Calculated properties

| formula | symmetry | functional | ΔHf [eV atom⁻¹] |
|---|---|---|---|
| Mg2ZnS2Te | Cmc21 | PET-MAD-S 1.6+D3(BJ) (machine-learned potential) | -1.28 |